Simulation summary

Formula, Space group, Method, Result
WO2(SeO3), Cc, r2SCAN shifted to the HSE06 gap, refractive index extrapolated to infinite wavelength 2.12; ε∞ 4.50; 589 nm refractive index 2.20; long-wavelength birefringence 0.190; birefringence (λ = 589 nm) 0.218; Abbe number 20
Ag2 Cs2 S4 U1, C2/m, r2SCAN+rVV10 shifted to the HSE06 gap, refractive index extrapolated to infinite wavelength 2.26; ε∞ 5.10; 589 nm refractive index 2.39; long-wavelength birefringence 0.160; birefringence (λ = 589 nm) 0.231; lowest photon energy with direct absorption coefficient α_dir ≥ 1 μm⁻¹ 2.53 eV
Cu1 O10 Si4 Zn1, P4/ncc, r2SCAN shifted to the HSE06 gap, refractive index extrapolated to infinite wavelength 1.62; ε∞ 2.64; 589 nm refractive index 1.64; long-wavelength birefringence 0.045; birefringence (λ = 589 nm) 0.052; Abbe number 58
C17H17N3O2, Pc, r2SCAN+rVV10 shifted to the HSE06 gap, refractive index extrapolated to infinite wavelength 1.84; ε∞ 3.37; 589 nm refractive index 1.92; long-wavelength birefringence 0.289; birefringence (λ = 589 nm) 0.387; Abbe number 12
BaYAuTe3, Cmcm, r2SCAN+rVV10 shifted to the HSE06 gap, refractive index extrapolated to infinite wavelength 2.97; ε∞ 8.82; 589 nm refractive index 3.47; long-wavelength birefringence 0.092; birefringence (λ = 589 nm) 0.116; lowest photon energy with direct absorption coefficient α_dir ≥ 1 μm⁻¹ 1.88 eV
Ac2 Ce1 Se6 Tl3, C2/m, r2SCAN+rVV10 shifted to the HSE06 gap, refractive index extrapolated to infinite wavelength 2.42; ε∞ 5.87; 589 nm refractive index 2.54; long-wavelength birefringence 0.005; birefringence (λ = 589 nm) 0.008; lowest photon energy with direct absorption coefficient α_dir ≥ 1 μm⁻¹ 3.73 eV
Ba2 La1 Rb1 Te4, P2/m, r2SCAN+rVV10 shifted to the HSE06 gap, refractive index extrapolated to infinite wavelength 2.43; ε∞ 5.92; 589 nm refractive index 2.76; long-wavelength birefringence 0.106; birefringence (λ = 589 nm) 0.225; lowest photon energy with direct absorption coefficient α_dir ≥ 1 μm⁻¹ 2.38 eV
Y3AsO6, Cmc21, r2SCAN shifted to the HSE06 gap, refractive index extrapolated to infinite wavelength 1.97; ε∞ 3.89; 589 nm refractive index 2.01; long-wavelength birefringence 0.045; birefringence (λ = 589 nm) 0.048; Abbe number 32
O6 V1 Y3, Cmc2_1, r2SCAN+U shifted to the HSE06 gap, refractive index extrapolated to infinite wavelength 1.98; ε∞ 3.93; 589 nm refractive index 2.02; long-wavelength birefringence 0.063; birefringence (λ = 589 nm) 0.072; Abbe number 31
LiVN2, Pna21, r2SCAN shifted to the HSE06 gap, refractive index extrapolated to infinite wavelength 2.84; ε∞ 8.07; 589 nm refractive index 3.24; long-wavelength birefringence 0.175; birefringence (λ = 589 nm) 0.199; lowest photon energy with direct absorption coefficient α_dir ≥ 1 μm⁻¹ 2.69 eV
Ca2 Cl5 In1, Cmcm, r2SCAN+rVV10 shifted to the HSE06 gap, refractive index extrapolated to infinite wavelength 1.81; ε∞ 3.27; 589 nm refractive index 1.86; long-wavelength birefringence 0.025; birefringence (λ = 589 nm) 0.026; Abbe number 25
Bi2 Ca4 O9, P-3c1, r2SCAN shifted to the HSE06 gap, refractive index extrapolated to infinite wavelength 1.99; ε∞ 3.97; 589 nm refractive index 2.07; long-wavelength birefringence 0.058; birefringence (λ = 589 nm) 0.066; Abbe number 15
C12H12O3, P-1, r2SCAN+rVV10 shifted to the HSE06 gap, refractive index extrapolated to infinite wavelength 1.83; ε∞ 3.36; 589 nm refractive index 1.93; long-wavelength birefringence 0.553; birefringence (λ = 589 nm) 0.718; Abbe number 9.1
Ga2 I8 Sr1, C2/m, r2SCAN+rVV10 shifted to the HSE06 gap, refractive index extrapolated to infinite wavelength 1.96; ε∞ 3.85; 589 nm refractive index 2.04; long-wavelength birefringence 0.050; birefringence (λ = 589 nm) 0.055; Abbe number 16
Br6 Cs2 Mo1 Na1, Fm-3m, r2SCAN+U+rVV10 shifted to the HSE06 gap, refractive index extrapolated to infinite wavelength 1.89; ε∞ 3.56; 589 nm refractive index 1.95; Abbe number 20; lowest photon energy with direct absorption coefficient α_dir ≥ 1 μm⁻¹ 3.73 eV; calculated onset–gap separation (E_onset − E_gap) 0.63 eV
NaCaSiO3(OH), P21, r2SCAN shifted to the HSE06 gap, refractive index extrapolated to infinite wavelength 1.60; ε∞ 2.56; 589 nm refractive index 1.61; long-wavelength birefringence 0.039; birefringence (λ = 589 nm) 0.040; Abbe number 66